Computed values

Within r2SCAN, an In atom (bonded to 5 O and 1 H; to 6 O without the defect; 2.13 Å from the defect) at an O vacancy holding one H (charge +1; as H on metal; the missing O was bonded to 3 In; nearest metals In at 2.1 Å, In at 2.3 Å, In at 2.6 Å, In at 2.9 Å and In at 3.3 Å) in amorphous InGaZnO_x (In/Ga/Zn molar ratio 5/1/6) (remark: not checked against measurements; a learned potential made the glass; without the cell's charged background, about 0.2 eV higher per unit of positive charge; with the core hole its sign may differ) is found to have an initial-state In 1s binding-energy shift (relative to its element's mean in the defect-free film) of 0.07 eV and an initial-state In 1s binding-energy shift (relative to the same atom without the defect) of 0.36 eV. An In atom (bonded to 6 O; 3.33 Å from the defect) at interstitial H (charge +1; as a hydroxyl; nearest metals In at 2.6 Å, In at 2.6 Å, In at 2.8 Å, Ga at 3.3 Å and In at 3.3 Å) in amorphous InGaZnO4 was studied in r2SCAN (remark: not checked against measurements; a learned potential made the glass; without the cell's charged background, about 0.2 eV higher per unit of positive charge; with the core hole its sign may differ), where its initial-state In 1s binding-energy shift (relative to its element's mean in the defect-free film) equals 0.07 eV and its initial-state In 1s binding-energy shift (relative to the same atom without the defect) equals 0.10 eV. Within r2SCAN, an In atom (bonded to 6 O; 3.89 Å from the defect) at interstitial H (charge -1; as a hydroxyl; nearest metals In at 2.7 Å, In at 2.8 Å, In at 2.9 Å, In at 3.0 Å and In at 3.1 Å) in a-In₂O₃ (remark: not checked against measurements; a learned potential made the glass; it may ionize in a larger cell; metals trap two of the electrons, and in HSE06 such forms are almost never as stable as charge +1; without the cell's charged background, about 0.2 eV higher per unit of positive charge; with the core hole its sign may differ) is found to have an initial-state In 1s binding-energy shift (relative to its element's mean in the defect-free film) of 0.01 eV and an initial-state In 1s binding-energy shift (relative to the same atom without the defect) of -0.02 eV. Within r2SCAN, an In atom (bonded to 6 O; 3.53 Å from the defect) at an O vacancy (charge +2; the missing O was bonded to 3 In and 1 Zn; nearest metals In at 2.4 Å, In at 2.5 Å, In at 2.6 Å, Zn at 2.8 Å and In at 3.5 Å) in amorphous InGaZnO_x (In/Ga/Zn molar ratio 3/1/2) (remark: not checked against measurements; a learned potential made the glass; without the cell's charged background, about 0.2 eV higher per unit of positive charge; with the core hole its sign may differ) is found to have an initial-state In 1s binding-energy shift (relative to its element's mean in the defect-free film) of -0.34 eV and an initial-state In 1s binding-energy shift (relative to the same atom without the defect) of 0.02 eV. Within r2SCAN, an In atom (bonded to 5 O; 2.48 Å from the defect) at interstitial H (charge -1; as H on metal; nearest metals In at 1.8 Å, In at 2.5 Å, In at 2.9 Å, Zn at 3.3 Å and Zn at 3.5 Å) in amorphous InGaZnO_x (In/Ga/Zn molar ratio 4/1/1) (remark: not checked against measurements; a learned potential made the glass; usually not the lowest form at this charge; includes a lasting rearrangement of the glass; without the cell's charged background, about 0.2 eV higher per unit of positive charge; with the core hole its sign may differ) is found to have an initial-state In 1s binding-energy shift (relative to its element's mean in the defect-free film) of -0.01 eV and an initial-state In 1s binding-energy shift (relative to the same atom without the defect) of -0.23 eV. An In atom (bonded to 5 O; to 6 O without the defect; 2.61 Å from the defect) at an O vacancy (charge +2; the missing O was bonded to 2 In and 1 Ga; nearest metals Ga at 2.2 Å, In at 2.5 Å, In at 2.6 Å, Ga at 3.1 Å and In at 3.4 Å) in amorphous InGaZnO_x (In/Ga/Zn molar ratio 1/4/1) was studied in r2SCAN (remark: not checked against measurements; a learned potential made the glass; without the cell's charged background, about 0.2 eV higher per unit of positive charge; with the core hole its sign may differ), where its initial-state In 1s binding-energy shift (relative to its element's mean in the defect-free film) equals 0.15 eV and its initial-state In 1s binding-energy shift (relative to the same atom without the defect) equals 0.44 eV. Within r2SCAN, an In atom (bonded to 6 O; 3.69 Å from the defect) at an O vacancy holding two H (charge +2; as one H on metal and a hydroxyl; the missing O was bonded to 2 In and 2 Ga; nearest metals Ga at 2.0 Å, In at 2.2 Å, Ga at 2.2 Å, In at 2.7 Å and Ga at 3.4 Å) in amorphous indium gallium oxide with an atomic In:Ga ratio of 3:1 (remark: not checked against measurements; a learned potential made the glass; without the cell's charged background, about 0.2 eV higher per unit of positive charge; with the core hole its sign may differ) is found to have an initial-state In 1s binding-energy shift (relative to its element's mean in the defect-free film) of -0.11 eV and an initial-state In 1s binding-energy shift (relative to the same atom without the defect) of 0.10 eV. Within r2SCAN, an In atom (bonded to 6 O; to 5 O without the defect; 3.17 Å from the defect) at interstitial H (charge -1; as H on metal; nearest metals Ga at 1.7 Å, In at 1.9 Å, In at 3.0 Å, Ga at 3.0 Å and In at 3.2 Å) in amorphous InGaZnO_x (In/Ga/Zn molar ratio 2/1/2) (remark: not checked against measurements; a learned potential made the glass; usually not the lowest form at this charge; without the cell's charged background, about 0.2 eV higher per unit of positive charge; with the core hole its sign may differ) is found to have an initial-state In 1s binding-energy shift (relative to its element's mean in the defect-free film) of 0.24 eV and an initial-state In 1s binding-energy shift (relative to the same atom without the defect) of -0.05 eV. An In atom (with a share of the trapped electrons; neighbours O at 2.04, 2.15, 2.28 and 2.29 Å; nearest metal In at 2.78 Å; 2.05 Å from the defect) at an O vacancy holding one H (charge -1; as H on metal; the missing O was bonded to 3 In and 1 Zn; nearest metals In at 2.0 Å, In at 2.1 Å, Zn at 2.3 Å, In at 2.5 Å and Zn at 3.3 Å) in amorphous In-Ga-Zn oxide (In:Ga:Zn = 2:1:1) was studied in r2SCAN (remark: not checked against measurements; a learned potential made the glass; it may ionize in a larger cell; metals trap two of the electrons, and in HSE06 such forms are almost never as stable as charge +1; includes a lasting rearrangement of the glass; without the cell's charged background, about 0.2 eV higher per unit of positive charge; with the core hole its sign may differ), where its initial-state In 1s binding-energy shift (relative to its element's mean in the defect-free film) equals 0.04 eV and its initial-state In 1s binding-energy shift (relative to the same atom without the defect) equals 0.40 eV. Within r2SCAN, an In atom (neighbours O at 2.02, 2.08, 2.13, 2.14 and 2.28 Å; nearest metal Zn at 3.03 Å; 2.6 Å from the defect) at an O vacancy (charge +2; the missing O was bonded to 4 In; nearest metals In at 2.3 Å, In at 2.5 Å, In at 2.6 Å, In at 2.7 Å and Zn at 3.2 Å) in amorphous indium zinc oxide with an atomic In:Zn ratio of 5:1 (remark: not checked against measurements; a learned potential made the glass; without the cell's charged background, about 0.2 eV higher per unit of positive charge; with the core hole its sign may differ) is found to have an initial-state In 1s binding-energy shift (relative to its element's mean in the defect-free film) of -0.11 eV and an initial-state In 1s binding-energy shift (relative to the same atom without the defect) of -0.33 eV. An In atom (bonded to 6 O; 3.99 Å from the defect) at an O vacancy (charge +2; the missing O was bonded to 3 In and 1 Ga; nearest metals In at 2.0 Å, In at 2.4 Å, In at 2.7 Å, Ga at 2.9 Å and In at 3.2 Å) in amorphous InGaZnO_x (In/Ga/Zn molar ratio 4/2/3) was studied in r2SCAN (remark: not checked against measurements; a learned potential made the glass; without the cell's charged background, about 0.2 eV higher per unit of positive charge; with the core hole its sign may differ), where its initial-state In 1s binding-energy shift (relative to its element's mean in the defect-free film) equals -0.67 eV and its initial-state In 1s binding-energy shift (relative to the same atom without the defect) equals 0.11 eV. Within r2SCAN, an In atom (bonded to 5 O and 1 H; to 5 O without the defect; 2.02 Å from the defect) at an O vacancy holding two H (charge 0; as two H on metals; the missing O was bonded to 4 In; nearest metals In at 2.1 Å, In at 2.2 Å, In at 2.7 Å, In at 3.0 Å and In at 3.5 Å) in amorphous In-Zn oxide (In:Zn = 2:1) (remark: not checked against measurements; a learned potential made the glass; the structure isn't a minimum in HSE06; with the core hole its sign may differ) is found to have an initial-state In 1s binding-energy shift (relative to its element's mean in the defect-free film) of 0.02 eV and an initial-state In 1s binding-energy shift (relative to the same atom without the defect) of -0.26 eV. Within r2SCAN, an In atom (bonded to 5 O; to 6 O without the defect; 2.33 Å from the defect) at an O vacancy (charge 0; the missing O was bonded to 3 In and 1 Ga; nearest metals In at 1.4 Å, Ga at 2.1 Å, In at 2.3 Å, In at 2.6 Å and Zn at 3.3 Å) in amorphous InGaZnO_x (In/Ga/Zn molar ratio 3/2/1) (remark: not checked against measurements; a learned potential made the glass; it may ionize in a larger cell; with the core hole its sign may differ) is found to have an initial-state In 1s binding-energy shift (relative to its element's mean in the defect-free film) of -0.32 eV and an initial-state In 1s binding-energy shift (relative to the same atom without the defect) of 0.29 eV. Within r2SCAN, an In atom (bonded to 5 O; 3.94 Å from the defect) at interstitial H (charge +1; as a hydroxyl; nearest metals Ga at 2.5 Å, Zn at 2.6 Å, In at 2.7 Å, In at 2.9 Å and In at 3.1 Å) in amorphous InGaZnO_x (In/Ga/Zn molar ratio 3/1/1) (remark: not checked against measurements; a learned potential made the glass; without the cell's charged background, about 0.2 eV higher per unit of positive charge; with the core hole its sign may differ) is found to have an initial-state In 1s binding-energy shift (relative to its element's mean in the defect-free film) of -0.11 eV and an initial-state In 1s binding-energy shift (relative to the same atom without the defect) of 0.11 eV. An In atom (with a share of the trapped electrons; neighbours O at 2.18, 2.22, 2.28 and 2.28 Å; nearest metal Zn at 2.94 Å; 2.71 Å from the defect) at interstitial H (charge -1; as a hydroxyl; nearest metals Zn at 2.4 Å, Zn at 2.4 Å, Zn at 2.6 Å, Zn at 2.7 Å and In at 2.7 Å) in amorphous In-Ga-Zn oxide (In:Ga:Zn = 1:3:6) was studied in r2SCAN (remark: not checked against measurements; a learned potential made the glass; it may ionize in a larger cell; metals trap two of the electrons, and in HSE06 such forms are almost never as stable as charge +1; without the cell's charged background, about 0.2 eV higher per unit of positive charge; with the core hole its sign may differ), where its initial-state In 1s binding-energy shift (relative to its element's mean in the defect-free film) equals 0.40 eV and its initial-state In 1s binding-energy shift (relative to the same atom without the defect) equals 0.12 eV. An In atom (neighbours O at 2.09, 2.11, 2.12, 2.18 and 2.24 Å; nearest metal Zn at 2.83 Å) in amorphous indium zinc oxide with an atomic In:Zn ratio of 1:2 (defect-free, quenched sample 1) was studied in r2SCAN (remark: not checked against measurements; a learned potential made the glass), where its initial-state In 1s binding-energy shift (relative to its element's mean in the defect-free film) equals -0.19 eV.